{"compound": "Hf₃Zr₃MnSb₂", "space_group": "P6̄2m", "method": "r2SCAN meta-GGA", "fractional change in magnetic moment per fractional change in volume": 1.55, "hydrostatic bulk modulus [GPa]": 112}
{"compound": "Zr5Fe", "space_group": "C2/m", "method": "r2SCAN meta-GGA", "fractional change in magnetic moment per fractional change in volume": 1.89, "hydrostatic bulk modulus [GPa]": 95.4}
{"compound": "YFe₂GeC", "space_group": "Cmcm", "method": "r2SCAN meta-GGA", "fractional change in magnetic moment per fractional change in volume": 1.24, "hydrostatic bulk modulus [GPa]": 135}
{"compound": "La₂Rh₃IrAs₄", "space_group": "P4̄m2", "method": "r2SCAN meta-GGA", "fractional change in magnetic moment per fractional change in volume": 9.60, "hydrostatic bulk modulus [GPa]": 143}
{"compound": "Cr₂Ni₅Rh₂", "space_group": "C2/m", "method": "r2SCAN meta-GGA", "fractional change in magnetic moment per fractional change in volume": 2.45, "hydrostatic bulk modulus [GPa]": 199}
{"compound": "EuBi₂", "space_group": "I4₁/amd", "method": "r2SCAN+rVV10", "fractional change in magnetic moment per fractional change in volume": 0.04, "hydrostatic bulk modulus [GPa]": 43.4}
{"compound": "Tm-123 (thulium barium copper oxide)", "method": "r2SCAN meta-GGA", "remark": "4f moments left out", "fractional change in magnetic moment per fractional change in volume": 0.06, "hydrostatic bulk modulus [GPa]": 120}
{"compound": "CoIr", "space_group": "P6̄m2", "method": "r2SCAN meta-GGA", "fractional change in magnetic moment per fractional change in volume": 0.56, "hydrostatic bulk modulus [GPa]": 286}
{"compound": "Hf2Fe7", "space_group": "C2/m", "method": "r2SCAN meta-GGA", "fractional change in magnetic moment per fractional change in volume": 0.94, "hydrostatic bulk modulus [GPa]": 153}
{"compound": "GeIrO₄", "space_group": "Cmmm", "method": "r2SCAN meta-GGA", "fractional change in magnetic moment per fractional change in volume": 2.09, "hydrostatic bulk modulus [GPa]": 263}
{"compound": "Ca2LaIrO6", "space_group": "P21/c", "method": "r2SCAN meta-GGA", "fractional change in magnetic moment per fractional change in volume": 0.05, "hydrostatic bulk modulus [GPa]": 128}
{"compound": "V₅Fe₆Ni", "space_group": "Immm", "method": "r2SCAN meta-GGA", "fractional change in magnetic moment per fractional change in volume": 1.79, "hydrostatic bulk modulus [GPa]": 136}
{"compound": "DyMn2", "space_group": "Fd-3m", "observed": "bulk modulus = 63.2 GPa (C15)", "method": "r2SCAN meta-GGA", "remark": "4f moments left out", "fractional change in magnetic moment per fractional change in volume": 0.68, "hydrostatic bulk modulus [GPa]": 56.1}
{"compound": "Sr₂AuGa₃", "space_group": "Pmm2", "method": "r2SCAN meta-GGA", "fractional change in magnetic moment per fractional change in volume": -1.51, "hydrostatic bulk modulus [GPa]": 46.2}
{"compound": "MnV₃O₈", "space_group": "Cm", "method": "r2SCAN+U", "fractional change in magnetic moment per fractional change in volume": 0.07, "hydrostatic bulk modulus [GPa]": 143}
{"compound": "Hf₄FeP", "space_group": "P4/mcc", "method": "r2SCAN meta-GGA", "fractional change in magnetic moment per fractional change in volume": 1.68, "hydrostatic bulk modulus [GPa]": 137}
{"compound": "La₅AgPb₃", "space_group": "P6₃/mcm", "method": "r2SCAN meta-GGA", "fractional change in magnetic moment per fractional change in volume": 0.13, "hydrostatic bulk modulus [GPa]": 49.2}
{"compound": "EuCd₂Sb₂", "space_group": "P3̄m1", "method": "r2SCAN+rVV10", "fractional change in magnetic moment per fractional change in volume": 0.00, "hydrostatic bulk modulus [GPa]": 45.6}
{"compound": "Cr₂IrB₂", "space_group": "Cmcm", "method": "r2SCAN meta-GGA", "fractional change in magnetic moment per fractional change in volume": 2.71, "hydrostatic bulk modulus [GPa]": 227}
{"compound": "Ti₄Mo", "space_group": "I4/m", "method": "r2SCAN meta-GGA", "fractional change in magnetic moment per fractional change in volume": 5.22, "hydrostatic bulk modulus [GPa]": 120}
{"compound": "EuMgGe", "space_group": "Pnma", "method": "r2SCAN meta-GGA", "fractional change in magnetic moment per fractional change in volume": -0.01, "hydrostatic bulk modulus [GPa]": 47.5}
{"compound": "HoGa", "space_group": "Cmcm", "method": "r2SCAN meta-GGA", "remark": "4f moments left out", "fractional change in magnetic moment per fractional change in volume": -0.37, "hydrostatic bulk modulus [GPa]": 75.2}
{"compound": "CeMgPd", "space_group": "P6̄2m", "method": "r2SCAN meta-GGA", "fractional change in magnetic moment per fractional change in volume": 0.68, "hydrostatic bulk modulus [GPa]": 61.5}
{"compound": "Ti₅Pd", "space_group": "P4/mmm", "method": "r2SCAN meta-GGA", "fractional change in magnetic moment per fractional change in volume": 4.21, "hydrostatic bulk modulus [GPa]": 115}
{"compound": "MnRuPtAl", "space_group": "F4̄3m", "method": "r2SCAN meta-GGA", "fractional change in magnetic moment per fractional change in volume": 0.45, "hydrostatic bulk modulus [GPa]": 206}
{"compound": "LiY₂Ti₂O₅S₂", "space_group": "Immm", "method": "r2SCAN meta-GGA", "fractional change in magnetic moment per fractional change in volume": 2.35, "hydrostatic bulk modulus [GPa]": 136}
{"compound": "FeCo6", "space_group": "C2/m", "method": "r2SCAN meta-GGA", "fractional change in magnetic moment per fractional change in volume": 0.41, "hydrostatic bulk modulus [GPa]": 204}
{"compound": "Cr₄GeTe₈", "space_group": "F4̄3m", "method": "r2SCAN+rVV10", "fractional change in magnetic moment per fractional change in volume": 0.61, "hydrostatic bulk modulus [GPa]": 41.2}
{"compound": "TiCuAl", "space_group": "Imma", "method": "r2SCAN meta-GGA", "fractional change in magnetic moment per fractional change in volume": 0.69, "hydrostatic bulk modulus [GPa]": 133}
{"compound": "CaY₂Ni₉", "space_group": "R3m", "method": "r2SCAN meta-GGA", "fractional change in magnetic moment per fractional change in volume": 1.94, "hydrostatic bulk modulus [GPa]": 135}
{"compound": "Co₂SbTe₃", "space_group": "Pm", "method": "r2SCAN meta-GGA", "fractional change in magnetic moment per fractional change in volume": 2.39, "hydrostatic bulk modulus [GPa]": 86.6}
{"compound": "C14 TaCo₂", "space_group": "P6₃/mmc", "method": "r2SCAN meta-GGA", "fractional change in magnetic moment per fractional change in volume": 2.63, "hydrostatic bulk modulus [GPa]": 203}